DFT results

[PBEsol ΔSCF on r²SCAN+rVV10 geometries] Ru(0001) surface with a monolayer of hydrogen adsorbed at fcc hollow sites, surface Ru atom (bonded to 2 H and 9 Ru; level with the adsorbate-free surface's top heavy atom; one of 2 alike) beside reacted 3-hexyne (turned into C6H11 (with H from the slab, on H and Ru)), coverage 0.99 per nm² (remark: its lab check passed, but had no case like this; other products may be lower): core-level Ru 3d5/2 binding energy (from the Fermi level, calibrated to one measured line) = 279.72 eV, core-level Ru 3d5/2 binding-energy shift (relative to the substrate's own line) = -0.28 eV